crystal & symmetry & system & functional & remark & result \\
\hline
TaS2 & P63mc & - & PBE+D3(BJ) & - & calculated VBM–CBM gap 0.0 eV \\
GeNiPdSi & Pmn2₁, orthorhombic & +0.5% isotropic strain within the (100) plane & GGA-PBE & - & cell volume per atom 14 Å^3/atom \\
delta-WN & P-6m2 & -1% biaxial strain in the (11-20) plane & CHGNet 0.3.0 (machine-learned potential) & - & wavenumber of the lowest-lying optical phonon at the Brillouin zone centre (negative if imaginary) 226.3 cm-1 \\
MoS₄Ti & P6̄m2, hexagonal & - & DFT-LDA & - & shear modulus (VRH average) 32.74 GPa; E_Hill 83.87 GPa; elastic constant C11 207.8 GPa; elastic constant C12 67.27 GPa; elastic constant C13 16.36 GPa; elastic constant C33 66.26 GPa \\
GaN₅Sc₂Y₂ & R3m, rhombohedral & -3% isotropic strain within the (0001) plane & GGA-PBEsol & - & length of lattice vector a 3.165 Å; lattice parameter c 39.83 Å; density 5.876 g/cm³; average nearest-neighbor distance ⟨dNN⟩ 2.231 Å; smallest first-neighbour distance of nitrogen 2.160 Å; maximum distance from N to its first-shell neighbors 2.346 Å \\
Li6SiMoO8 & Pm & +3% biaxial strain in the (001) plane, other dimensions held & PBE0@PBE & - & calculated smallest direct gap 5.457 eV \\
hexagonal close-packed Mg & - & (0001) plane strained biaxially by +2%, remaining dimensions unchanged & GGA-PBEsol & - & wavenumber of the lowest-lying optical phonon at the Brillouin zone centre (negative if imaginary) 129.4 cm-1 \\
Ti4GeSi & P-6m2 & - & GGA-PBE & - & formation energy from the elements -0.6 eV atom⁻¹ \\
BiLi₂NbO₆ & R3, rhombohedral & in the Li₂TaNbO₆ lattice & GGA-PBEsol & - & calculated smallest direct gap 1.655 eV \\
Li₂O₈Ti₃V & P6₃mc, hexagonal & - & PBE+U & - & length of lattice vector a 5.948 Å; lattice parameter c 9.782 Å \\
Mg2PtZn & P4/mmm & - & SevenNet-l3i5 (machine-learned potential) & doubtful: it relaxed to a cell whose proportions differ from the given one's by over 8% & wavenumber of the lowest-lying optical phonon at the Brillouin zone centre (negative if imaginary) 73.39 cm-1 \\
Mg3Cd4HgSe8 & Pm & +2% biaxial strain in the (010) plane & DFT-LDA & - & me* 0.08 m_e \\
Ti4TeSe3 & P-6m2 & - & GGA-PBE & - & formation energy from the elements -1.0 eV atom⁻¹ \\
α-MoSi2 & I4/mmm & - & optB88-vdW & - & DOS within ~0.2 eV of EF 0.084 states/eV per atom \\
InN₂Sc & P4/mmm, tetragonal & - & GGA-PBEsol & - & me* 0.11 m_e \\
Mo₂ReS₈W & P3m1, trigonal & (0001) plane strained biaxially by +3.6%, remaining dimensions unchanged & PBE+D3(BJ) & - & net magnetization 0.0 μ_B/atom \\
ReSe₄Sn & P3̄m1, trigonal & at 1.5 gigapascals & DFT-LDA & - & DOS within ~0.2 eV of EF 0.509 states/eV per atom; DOS spin polarization near EF 39.12 %; maximum spin magnetic moment on a single atom 0.805 μB \\
C₃GeSi₃Sn & P3m1, trigonal & (0001) plane strained biaxially by +3%, remaining dimensions unchanged & GFN1-xTB (tight binding) & - & elastic strain energy 22.81 meV atom⁻¹; mean biaxial stress (tension positive) 8.280 GPa \\
PtSiV & F4̄3m, cubic & - & PET-OMat-S (machine-learned potential) & - & compression modulus 169 GPa \\
ZrGeO4 & Pmn21 & +1.5% biaxial strain in the (100) plane & GGA-PBE & - & me* 0.37 m_e \\
KYS2 & R-3m & +1% uniaxial strain along [11-20] & r²SCAN & - & calculated smallest direct gap 3.469 eV \\
Cu₂Hg₂N & P4/mmm, tetragonal & - & LDA (VWN) & - & DOS within ~0.2 eV of EF 0.357 states/eV per atom \\
Sr3Fe2O6 & I4/mmm & - & DFT-LDA & - & DOS spin polarization near EF -41.94 %; maximum spin magnetic moment on a single atom 2.758 μB \\
CuGaO₂ & Cmc2₁, orthorhombic & +1% isotropic strain within the (001) plane & rev-vdW-DF2 & - & maximum distance from Ga to its first-shell neighbors 2.009 Å; ε⊥ (normal to the (001) plane) -1.320 % \\